{"compound": "Ti(HBr)(NH2)Br3* formation from Ti(NH3)Br4* on N/Ti-terminated TiN(100)", "method": "harmonic transition-state theory on RPBE//rev-vdW-DF2", "remark": "further bonds break past the saddle", "log10 of the forward rate constant in s⁻¹ (200 °C)": -1.7, "log10 of the forward rate constant in s⁻¹ (300 °C)": 0.7, "log10 of the forward rate constant in s⁻¹ (400 °C)": 2.3}
{"compound": "the reaction Al(C2H5)3Br* → Al(C2H5)2Br* + C2H5* on Al/Sc-terminated Al3Sc(111)", "method": "harmonic transition-state theory on rev-vdW-DF2", "remark": "this method missed its lab check on barriers; DFT didn't follow the whole path", "log10 of the forward rate constant in s⁻¹ (200 °C)": 8.6, "log10 of the forward rate constant in s⁻¹ (300 °C)": 9.1, "log10 of the forward rate constant in s⁻¹ (400 °C)": 9.5, "log10 of the backward rate constant in s⁻¹ (300 °C, per site at unit coverages)": 4.4}
{"compound": "CH3C(C)CH(a) → CH3CC(a) + CH(a) at the Si-terminated Mo3Si(110) surface", "method": "harmonic transition-state theory on RPBE//rev-vdW-DF2", "log10 of the forward rate constant in s⁻¹ (200 °C)": -2.8, "log10 of the forward rate constant in s⁻¹ (300 °C)": 0.1, "log10 of the forward rate constant in s⁻¹ (400 °C)": 2.1, "log10 of the backward rate constant in s⁻¹ (300 °C, per site at unit coverages)": 8.0}
{"compound": "the reaction Co(tmeda)Cl2* + Al* → Co(tmeda)Cl* + AlCl* on Al/Co-terminated CoAl(110)", "system": "tmeda: tetramethylethylenediamine", "method": "harmonic transition-state theory on rev-vdW-DF2", "remark": "this method missed its lab check on barriers; the path may rise further; only an estimate, as no saddle converged; further bonds break past the saddle", "log10 of the forward rate constant in s⁻¹ (200 °C, per site at unit coverages)": 4.2, "log10 of the forward rate constant in s⁻¹ (300 °C, per site at unit coverages)": 5.5, "log10 of the forward rate constant in s⁻¹ (400 °C, per site at unit coverages)": 6.5, "log10 of the backward rate constant in s⁻¹ (300 °C, per site at unit coverages)": -7.5}
{"compound": "bond scission of adsorbed CH3C(O)NCH that gives CH3C(O)NC* and H* on rhodium (111)", "method": "harmonic transition-state theory on r²SCAN+rVV10//rev-vdW-DF2", "remark": "the same calculation in rev-vdW-DF2 missed its lab check on barriers; the saddle has no imaginary mode on a rigid slab; the slab's lower magnetic state isn't used", "log10 of the forward rate constant in s⁻¹ (200 °C)": 9.3, "log10 of the forward rate constant in s⁻¹ (300 °C)": 10.0, "log10 of the forward rate constant in s⁻¹ (400 °C)": 10.5, "log10 of the backward rate constant in s⁻¹ (300 °C, per site at unit coverages)": 5.0}
{"compound": "the reaction Ir(EtCp)* → Ir(cyclo[C(CHCH3)CHCHCHCH])* + H* on Al/Ir-terminated IrAl(110)", "method": "harmonic transition-state theory on optB88-vdW//rev-vdW-DF2", "remark": "the same calculation in rev-vdW-DF2 missed its lab check on barriers", "log10 of the forward rate constant in s⁻¹ (200 °C)": 7.3, "log10 of the forward rate constant in s⁻¹ (300 °C)": 8.2, "log10 of the forward rate constant in s⁻¹ (400 °C)": 8.8, "log10 of the backward rate constant in s⁻¹ (300 °C, per site at unit coverages)": 9.3}
{"compound": "the reaction MoI2* + H* → MoI* + HI* on Mo(111)", "method": "harmonic transition-state theory on optB88-vdW//rev-vdW-DF2", "remark": "the same calculation in rev-vdW-DF2 missed its lab check on barriers; a much lower path may exist; no saddle was found on the path", "log10 of the forward rate constant in s⁻¹ (200 °C, per site at unit coverages)": -15.0, "log10 of the forward rate constant in s⁻¹ (300 °C, per site at unit coverages)": -9.5, "log10 of the forward rate constant in s⁻¹ (400 °C, per site at unit coverages)": -5.6, "log10 of the backward rate constant in s⁻¹ (300 °C, per site at unit coverages)": 11.4}
{"compound": "step from cyclo[CH(O)CH2CH2CHCHCH]* and O* (initial state) to cyclo[CCHCH(O)CH2CH2CH]* and OH* (final state) on the Ru(0001) facet", "method": "harmonic transition-state theory on rev-vdW-DF2", "remark": "this method missed its lab check on barriers", "log10 of the forward rate constant in s⁻¹ (200 °C, per site at unit coverages)": -3.1, "log10 of the forward rate constant in s⁻¹ (300 °C, per site at unit coverages)": -0.2, "log10 of the forward rate constant in s⁻¹ (400 °C, per site at unit coverages)": 1.8, "log10 of the backward rate constant in s⁻¹ (300 °C, per site at unit coverages)": 5.8}
{"compound": "elementary reaction Ru(CH3CH(CH2)CH3)Cl(CO)3* → RuCl(CO)3* + CH3CH(CH2)CH3* on the Al termination of RuAl(100)", "method": "harmonic transition-state theory on RPBE//rev-vdW-DF2", "log10 of the forward rate constant in s⁻¹ (200 °C)": 8.0, "log10 of the forward rate constant in s⁻¹ (300 °C)": 9.0, "log10 of the forward rate constant in s⁻¹ (400 °C)": 9.7, "log10 of the backward rate constant in s⁻¹ (300 °C, per site at unit coverages)": 2.0}
{"compound": "cleavage of fluorine from surface-bound SiH3F, with SiH3 and F both staying adsorbed, on tetragonal MoSi2(112) terminated by silicon", "method": "harmonic transition-state theory on rev-vdW-DF2", "remark": "this method missed its lab check on barriers", "log10 of the forward rate constant in s⁻¹ (200 °C)": 4.8, "log10 of the forward rate constant in s⁻¹ (300 °C)": 6.0, "log10 of the forward rate constant in s⁻¹ (400 °C)": 6.8, "log10 of the backward rate constant in s⁻¹ (300 °C, per site at unit coverages)": -3.5, "log10 of the reaction probability per collision from the gas (300 °C)": -6.6}
{"compound": "reaction TiCpCl2* → TiCl2* + (Cp)* on Al-terminated Al3Ti(110)", "method": "harmonic transition-state theory on optB88-vdW//rev-vdW-DF2", "remark": "the same calculation in rev-vdW-DF2 missed its lab check on barriers; DFT didn't follow the whole path; an earlier saddle may be higher", "log10 of the forward rate constant in s⁻¹ (200 °C)": 0.1, "log10 of the forward rate constant in s⁻¹ (300 °C)": 2.6, "log10 of the forward rate constant in s⁻¹ (400 °C)": 4.3, "log10 of the backward rate constant in s⁻¹ (300 °C, per site at unit coverages)": 7.7}
{"compound": "bond scission of adsorbed CHNH2 that gives CHNH* and H* on tungsten (110)", "method": "harmonic transition-state theory on rev-vdW-DF2", "remark": "this method missed its lab check on barriers", "log10 of the forward rate constant in s⁻¹ (200 °C)": 6.8, "log10 of the forward rate constant in s⁻¹ (300 °C)": 8.0, "log10 of the forward rate constant in s⁻¹ (400 °C)": 8.8, "log10 of the backward rate constant in s⁻¹ (300 °C, per site at unit coverages)": -3.4}
{"compound": "bond scission of adsorbed O3 that gives O2* and O* on platinum (111)", "method": "harmonic transition-state theory on rev-vdW-DF2", "remark": "this method missed its lab check on barriers; it probably has a faster way to split", "log10 of the forward rate constant in s⁻¹ (200 °C)": 11.7, "log10 of the forward rate constant in s⁻¹ (300 °C)": 11.8, "log10 of the forward rate constant in s⁻¹ (400 °C)": 11.9, "log10 of the backward rate constant in s⁻¹ (300 °C, per site at unit coverages)": -1.7, "log10 of the reaction probability per collision from the gas (300 °C)": 0.0}
{"compound": "breakdown of CHCC already adsorbed on cobalt (0001) into CH* and C2*", "method": "harmonic transition-state theory on r²SCAN+rVV10//rev-vdW-DF2", "remark": "the same calculation in rev-vdW-DF2 missed its lab check on barriers", "log10 of the forward rate constant in s⁻¹ (200 °C)": 0.8, "log10 of the forward rate constant in s⁻¹ (300 °C)": 2.8, "log10 of the forward rate constant in s⁻¹ (400 °C)": 4.3, "log10 of the backward rate constant in s⁻¹ (300 °C, per site at unit coverages)": 5.5}
{"compound": "AlH(CH3)2Cl(ads) → Al(CH3)2Cl(ads) + H(ads) on Al-terminated θ-phase CuAl2(001)", "method": "harmonic transition-state theory on r²SCAN+rVV10//rev-vdW-DF2", "remark": "the same calculation in rev-vdW-DF2 missed its lab check on barriers; an adsorbate has partly split", "log10 of the forward rate constant in s⁻¹ (200 °C)": 9.4, "log10 of the forward rate constant in s⁻¹ (300 °C)": 10.0, "log10 of the forward rate constant in s⁻¹ (400 °C)": 10.5}
{"compound": "surface step SiH3F(ads) → SiH3(ads) + F(ads) on CsCl-structured RuSi(110) with mixed Ru/Si termination", "method": "harmonic transition-state theory on rev-vdW-DF2", "remark": "this method missed its lab check on barriers; it probably has a faster way to split", "log10 of the forward rate constant in s⁻¹ (200 °C)": 2.0, "log10 of the forward rate constant in s⁻¹ (300 °C)": 3.8, "log10 of the forward rate constant in s⁻¹ (400 °C)": 5.1, "log10 of the backward rate constant in s⁻¹ (300 °C, per site at unit coverages)": 9.0, "log10 of the reaction probability per collision from the gas (300 °C)": 0.0}
{"compound": "CH3N* → CH3* + N* on Co/Si-terminated CoSi(100)", "method": "harmonic transition-state theory on optB88-vdW//rev-vdW-DF2", "remark": "the same calculation in rev-vdW-DF2 missed its lab check on barriers", "log10 of the forward rate constant in s⁻¹ (200 °C)": -3.1, "log10 of the forward rate constant in s⁻¹ (300 °C)": -0.3, "log10 of the forward rate constant in s⁻¹ (400 °C)": 1.7, "log10 of the backward rate constant in s⁻¹ (300 °C, per site at unit coverages)": 2.2}
{"compound": "Mo(NH)Br* → MoBr* + NH* on the Mo/N-terminated β-Mo2N(001) surface", "method": "harmonic transition-state theory on RPBE//rev-vdW-DF2", "remark": "the surface itself rearranges; a much lower path may exist", "log10 of the forward rate constant in s⁻¹ (200 °C)": -1.0, "log10 of the forward rate constant in s⁻¹ (300 °C)": 1.4, "log10 of the forward rate constant in s⁻¹ (400 °C)": 3.1, "log10 of the backward rate constant in s⁻¹ (300 °C, per site at unit coverages)": 5.2}
{"compound": "dissociation step C2(a) → 2 C(a) on NiAl(110) with an outermost layer of Al and Ni atoms", "method": "harmonic transition-state theory on rev-vdW-DF2", "remark": "this method missed its lab check on barriers; a much lower path may exist", "log10 of the forward rate constant in s⁻¹ (200 °C)": -7.2, "log10 of the forward rate constant in s⁻¹ (300 °C)": -3.7, "log10 of the forward rate constant in s⁻¹ (400 °C)": -1.2, "log10 of the backward rate constant in s⁻¹ (300 °C, per site at unit coverages)": -1.1}
{"compound": "the reaction SiH2Cl2* → SiH2Cl* + Cl* on Cu(111)", "method": "harmonic transition-state theory on optB88-vdW//rev-vdW-DF2", "remark": "the same calculation in rev-vdW-DF2 missed its lab check on barriers", "log10 of the forward rate constant in s⁻¹ (200 °C)": 8.3, "log10 of the forward rate constant in s⁻¹ (300 °C)": 9.1, "log10 of the forward rate constant in s⁻¹ (400 °C)": 9.6, "log10 of the backward rate constant in s⁻¹ (300 °C, per site at unit coverages)": 4.7, "log10 of the reaction probability per collision from the gas (300 °C)": -4.2}
{"compound": "SiHOCH3(a) → CH3O(a) + SiH(a) at the Si-terminated TaSi2(10-12) surface", "method": "harmonic transition-state theory on r²SCAN+rVV10//rev-vdW-DF2", "remark": "the same calculation in rev-vdW-DF2 missed its lab check on barriers; the surface itself rearranges", "log10 of the forward rate constant in s⁻¹ (200 °C)": 10.5, "log10 of the forward rate constant in s⁻¹ (300 °C)": 10.8, "log10 of the forward rate constant in s⁻¹ (400 °C)": 11.1}
{"compound": "the reaction Ti(Cp)* → Ti* + (Cp)* on Al-terminated γ-TiAl(110)", "method": "harmonic transition-state theory on optB88-vdW//rev-vdW-DF2", "remark": "the same calculation in rev-vdW-DF2 missed its lab check on barriers", "log10 of the forward rate constant in s⁻¹ (200 °C)": -12.3, "log10 of the forward rate constant in s⁻¹ (300 °C)": -7.9, "log10 of the forward rate constant in s⁻¹ (400 °C)": -4.8, "log10 of the backward rate constant in s⁻¹ (300 °C, per site at unit coverages)": 9.8}
{"compound": "decomposition of SiCl2F2* into SiCl2F* and F* over Si/Ti-terminated TiSi2(131) in the C54 phase (lattice constants ordered a < b < c)", "method": "harmonic transition-state theory on optB88-vdW//rev-vdW-DF2", "remark": "the same calculation in rev-vdW-DF2 missed its lab check on barriers; DFT didn't follow the whole path", "log10 of the forward rate constant in s⁻¹ (200 °C)": 9.4, "log10 of the forward rate constant in s⁻¹ (300 °C)": 9.9, "log10 of the forward rate constant in s⁻¹ (400 °C)": 10.3, "log10 of the backward rate constant in s⁻¹ (300 °C, per site at unit coverages)": -7.5, "log10 of the reaction probability per collision from the gas (300 °C)": -0.4}
{"compound": "surface reaction TaF5(ads) + AlH3(ads) → AlH3F(ads) + TaF4(ads) on Al-terminated Al3Ta(110)", "method": "harmonic transition-state theory on rev-vdW-DF2", "remark": "this method missed its lab check on barriers", "log10 of the forward rate constant in s⁻¹ (200 °C, per site at unit coverages)": 9.2, "log10 of the forward rate constant in s⁻¹ (300 °C, per site at unit coverages)": 9.9, "log10 of the forward rate constant in s⁻¹ (400 °C, per site at unit coverages)": 10.5, "log10 of the backward rate constant in s⁻¹ (300 °C, per site at unit coverages)": 8.0}